the aqueous oxidation of the Si-Si bond of SiH2(NH2)-SiH3 (a cluster model of silicon-rich nitride) by HO2⁻ (stepwise oxidative pathway, 1 M etchant, 3 added explicit waters) was studied in DLPNO-CCSD(T)/CBS//B3LYP-D4 plus ωB97M-V/SMD solvation (remark: this method missed its lab check), where its Gibbs energy of the reactant complex relative to the separated reactants (25 °C) equals 15.7 kJ/mol, its Gibbs energy of the first transition state relative to the separated reactants (Si-O forms, 25 °C) equals 34.5 kJ/mol, its Gibbs energy of the first intermediate relative to the separated reactants (with the bond whole, 25 °C) equals 22.8 kJ/mol, its Gibbs energy of the second transition state relative to the separated reactants (Si-O forms and Si-O breaks, 25 °C) equals 43.7 kJ/mol, its Gibbs energy of the second intermediate relative to the separated reactants (adduct, 25 °C) equals 10.4 kJ/mol and its Gibbs energy of the third transition state relative to the separated reactants (Si-O forms, Si-Si breaks and O-O breaks, 25 °C) equals 27.2 kJ/mol.

Al-N bond breaking by HF(aq) in AlN modeled as an Al(NH₂)₂(NH₃)-NHAl(NH₂)₂(NH₃) cluster (3 additional explicit H₂O, etchant at 1 mol L⁻¹, path starting with binding of the new group at the metal center) was studied in PBE0-D3(BJ)/SMD//B3LYP-D4 (remark: this method missed its lab check; includes the metal's uptake of water; the metal may hold too few waters; forms with a further bridge, which can be much lower, were left out), where its Gibbs energy of the reactant complex relative to the separated reactants (25 °C) equals -249.2 kJ/mol, its Gibbs energy of the first transition state relative to the separated reactants (Al-F forms, 25 °C) equals -198.5 kJ/mol, its Gibbs energy of the intermediate relative to the separated reactants (with the bond whole and a new group other than water on the metal, 25 °C) equals -246.1 kJ/mol, its Gibbs energy of the second transition state relative to the separated reactants (Al-N breaks, 25 °C) equals -200.8 kJ/mol and its Gibbs energy of the product complex relative to the separated reactants (25 °C) equals -259.6 kJ/mol.